AuSn5P4 (I4/mmm, tetragonal), (100) face, 3.9 Å slab; HSE; computed band gap: 0.00 eV
Ca2Pd6Ga (C2/m, monoclinic), (001) face, 11.7 Å slab; r²SCAN; computed band gap: 0.00 eV
Ca3Pd2Sn3 (C2/m, monoclinic), (010) face, 9.2 Å slab; HSE; computed band gap: 0.00 eV
Fe4Sb4SeS3 (P1); r²SCAN; computed band gap: 0.79 eV
Ru5Ir (P-62m, hexagonal), (10-10) face, 12.1 Å slab; HSE; computed band gap: 0.00 eV
Pb2Sn2S3Se (R-3m, rhombohedral), (10-10) face, 3.6 Å slab; HSE; computed band gap: 0.80 eV
rock-salt PuTe, (110) face, 6.5 Å slab; PBEsol+SOC; computed band gap: 0.00 eV
CuGePSe (R3m, rhombohedral), (11-20) face, 17.3 Å slab; HSE (remark: doubtful); computed band gap: 0.26 eV